Simulation summary

compound, system, theory, remark, energy of the solute at its most stable segregation site minus that at an interstitial site in bulk MoSi2 [eV]
interstitial hydrogen at the coincidence boundary between the (110) face of tetragonal MoSi2 and the N-terminated TiN(111) surface, "areal solute density 1/0.71 nm⁻², commensurate 4:9 surface cells, θ = 0.1°, ε(TiN) = 0.9%, 0.6%", r²SCAN, "not checked against measurements; an idealized interface, with no sites tried inside the TiN", -1.39